First-principles data

At the r2SCAN+rVV10 level, a (001)-oriented SrRuO3/P4mm-BaTiO3/SrRuO3 heterostructure with SrO-terminated electrodes under short-circuit boundary conditions (17 cation planes thick, ending in TiO2, cubic perovskite SrRuO3 strained to fit the film, abrupt single-domain model, with Zr in place of all the outermost cations at its top interface) (remark: not checked against measurements; a band edge is near the Fermi level in r2SCAN+rVV10, so carriers may spill into the film; such voltages were far off in lab checks, mostly with the wrong sign) shows a built-in potential difference at zero D field (electron SBH, top minus bottom) of 0.06 V. According to ωB97M-V//r2SCAN+rVV10, the reaction O-Mg(C5H5)* + H2O → O-Mg(OH)* + CpH (co-reactant's ligand exchange; following O-H* + MgCp2 → O-Mg(C5H5)* + CpH; the grafted Mg is bonded to one O and one OH of the surface) on α-cristobalite SiO2(101) with 4.9 single silanols per nm² (1.63 nm² cell) (remark: not checked against measurements) has a binding energy before reaction (negative if bound) of -0.99 eV, a ΔE_rxn from the separated reactants to the separated products of -0.06 eV, a reaction energy from separated reactants to adsorbed products, before desorption of -0.75 eV and an E_des of the gaseous product of 0.69 eV. According to r2SCAN+rVV10, the reaction C5H9O2* + H2O → tBuCOOH + OH* at a full inhibitor layer of pivalic acid (bound by tBuCOOH + NH2* → C5H9O2* + NH3; 3.4 per nm²) on amorphous Si3N4 with surface densities of 4.3 NH2 and 4.3 NH per nm² (lateral cell area: 1.16 nm²) (remark: this method missed its lab check on layers' densities and losses; a higher saddle may lie on the way; its edge-sharing tetrahedra may be unusually reactive; one patch of a glass that a learned potential made; the slab has a lower form) has an ETS − EIS, with the adsorbed state as initial state (IS) of 0.99 eV and a transition-state energy relative to the separated reactants of 0.53 eV. At the scalar-relativistic PBE0 level, the Al–K pair (neutral atoms, isolated) (head-on impact, CM-frame energies, lowest electronic state obtained) (remark: not checked against measurements) shows a r_min at 1000 eV of 0.4235 Å and a r_min at 3000 eV of 0.2593 Å.